First-principles data

AlIn<sub>3</sub>P<sub>2</sub>AsSb (space group P1) | PBEsol+D3 | CBM effective mass 0.05 m₀